Calculated properties

* Si(001)-(2×1) surface terminated with hydrogen except at the reaction site, band of the Si-Si stretch of SiH2 bonded to two Si (mixed with the Si-Si stretch of SiH3 bonded to Si; motion of the slab's own bonds; one mode per cell) at the reacting site after the step Si2H6(g) → Si2H5* + H* (at the two atoms of one dimer (bare Si and bare Si)), in-plane cell area of 2.4 nm²: r²SCAN+rVV10 (remark: the product may have lower forms) harmonic frequency 472 cm-1
* SiO2(101) (α-cristobalite, 4.9 single silanols/nm²), band of the antisymmetric Hf-Cl stretch of Cl bonded to Hf (the lower in wavenumber of 2 such; one mode per cell) at the reacting site after the step Hf-O-H* + HfCl4 → Hf-O-HfCl3* + HCl (earlier: HfCl4 binds at O-H and loses Cl as HCl, then H2O replaces the grafted group's Cl with OH, releasing HCl (three times)), in-plane cell area of 1.6 nm²: PBEsol (remark: such values missed their lab check in r2SCAN+rVV10; the product may have lower forms; less sure, as it couples to atoms that were held) harmonic frequency 306 cm-1
* baddeleyite-type hafnium oxide, complex of Zr substituting for Hf and interstitial H (Zr_Hf–H_i), charge +1, C1 symmetry, local vibrational mode: the highest of 2, mainly a stretch of O-H: HSE06 at r²SCAN's lattice harmonic vibrational frequency 3554 cm-1
* β-Si3N4(0001) with 6.0 NH2 and 6.0 NH per nm², band of the N-H stretch of hydrogen-bonded NH bonded to two Si (one mode per cell) at the reacting site after the step N-H* + SiMe3(NMe2) → N-SiMe2(NMe2)* + CH4, 1.5 nm² cell: rev-vdW-DF2 (remark: such values missed their lab check in r2SCAN+rVV10; the product may have lower forms) harmonic frequency 3203 cm-1